Simulation summary

At the LDA level, ordered Hf0.5Ti0.5N in P4/mmm, No. 123 shows a ΔHf of -2.17 eV/atom.

According to PBEsol, a two-dimensional (2D) nanosheet of InGa2Sb3Te9 has a ΔHf of -0.11 eV/atom.